Simulation summary

formula, case, functional, remark, jump length across the barrier [angstrom], maximum net host-atom displacement Δr_max for the jump [angstrom], activation energy for that single hop out of the shallower well (coarser computational settings) [eV], "barrier height of that single hop above the lower of its two minima, at coarser numerical settings [eV]"
amorphous Zr2Al2O7, "one H2 molecule, at one cell's bottleneck, in a ring of 3 Al, 1 Zr and 4 O atoms, centred 1.64 Å from the nearest atom of the undisturbed glass, closest contact H to O 1.76 Å", r2SCAN+rVV10, "a learned potential made the glass; for the intact gas, which may also react with the glass; a lower path may be missing", 3.3, 0.6, 0.49, 1.17